Computed values

[r²SCAN] TaMoN [P4/nmm], (100) surface, 4.6 Å film (remark: doubtful: it includes the strain energy of another functional's geometry): γ_surf = 3.33 J/m²
[WC] LaYO3 [P3m1, #156], (11-20) slab, 5.7 Å thin film (remark: doubtful: it includes the strain energy of another functional's geometry): γ_surf = 1.39 J/m²